Formula; Space group; Theory; Result
orthorhombic ScRh3O6; #65; HSE; theoretical energy band gap 0.00 eV
tetragonal CrRhSnO6; #102; r2SCAN+U; heat of formation -1.63 eV/atom